Simulation summary

DFT (PBEsol) run on hexagonal HfWRuC (P-6m2, No. 187), neutral interstitial hydrogen atom, 32-atom cell, from the pure elements finished: E_form = -0.6 eV
DFT (r2SCAN) run on CuBi3O6 (P2/m), neutral Li interstitial, 40-atom cell, from the pure elements finished: E_form = -1.7 eV
r²SCAN+D3(BJ) run on tetragonal Zr3Pt4Sb4 (I-42m, No. 121), neutral missing antimony atom (8-fold site), 33-atom cell, from the pure elements finished: E_form = 5.0 eV
DFT (r2SCAN) run on orthorhombic Ba2ZnSe3 (Pnma, No. 62), neutral missing selenium atom (site 3 of 3), 48-atom cell, from the pure elements finished: E_form = 3.9 eV
r²SCAN+D3(BJ)-ATM run on orthorhombic CdZnSSe (Pmm2, No. 25), neutral missing sulfur atom (site 1 of 3), 24-atom cell, from the pure elements finished: E_form = 3.3 eV
N12 run on trigonal BaGaAl (P3m1, No. 156), neutral missing aluminum atom, 54-atom cell, from the pure elements (remark: doubtful: it includes the strain energy of another functional's geometry) finished: E_form = 1.1 eV
PET-OMat-S (machine-learned potential) run on tetragonal Zr5C2N3 (I4/mmm, No. 139), neutral missing nitrogen atom (site 1 of 2), 50-atom cell, from the pure elements finished: E_form = 3.5 eV
r²SCAN+D3(BJ)-ATM run on orthorhombic HC2N3 (Cmc2_1, No. 36), neutral nitrogen interstitial, 48-atom cell, from the pure elements finished: E_form = 7.2 eV
DFT (LDA) run on cubic LaScNi4 (F-43m, No. 216), neutral scandium antisite on the lanthanum site, 24-atom cell, from the pure elements (remark: doubtful: it includes the strain energy of another functional's geometry) finished: E_form = -0.7 eV
PET-OMat-S (machine-learned potential) run on hexagonal BaPd3Ga2 (P6/mmm, No. 191), neutral missing barium atom, 36-atom cell, from the pure elements finished: E_form = 1.8 eV
DFT (r2SCAN) run on orthorhombic In2GaAl4P7 (Imm2, No. 44), neutral gallium antisite on the phosphorus site (next to 4 Al), 28-atom cell, from the pure elements finished: E_form = 3.7 eV
DFT (LDA) run on trigonal Ru3PtNi3Ge4 (P3m1, No. 156), neutral platinum antisite on the nickel site (site 2 of 3), 33-atom cell, from the pure elements (remark: doubtful: it includes the strain energy of another functional's geometry) finished: E_form = 0.3 eV
r²SCAN+D3(BJ)-ATM run on BaLaNO (Pmc21), neutral N interstitial, 32-atom cell, from the pure elements (remark: doubtful: it relaxed to a cell whose proportions differ from the given one's by over 8%) finished: E_form = 0.2 eV
SevenNet-0 (machine-learned potential) run on MAX-phase Ti2CGe, neutral carbon interstitial, 32-atom cell, from the pure elements finished: E_form = 1.5 eV
DFT (PBEsol) run on tetragonal ordered IrGa0.2Al0.8 (P4/mmm, No. 123), neutral iridium antisite on the aluminum site (site 2 of 2), 40-atom cell, from the pure elements finished: E_form = 3.7 eV
r²SCAN+SOC run on monoclinic ZrCu5Al7 (C2, No. 5), neutral missing copper atom (next to 7 Al and 3 Cu), 26-atom cell, from the pure elements (remark: doubtful: it includes the strain energy of another functional's geometry) finished: E_form = 1.1 eV